W3NbSe3STe4 (space group Pm, #6) was studied in PET-OMat-S (machine-learned potential) (remark: doubtful: it includes the strain energy of another functional's geometry), where its alloy formation enthalpy from the Pm parent compounds NbW3Se4Te4 and NbW3S4Te4 equals 1.053 meV per atom.

Within optB88-vdW, W3NbSeS3Te4 (space group Pm, #6) is found to have an alloy formation enthalpy from the Pm parent compounds NbW3Se4Te4 and NbW3S4Te4 of -6.592 meV per atom.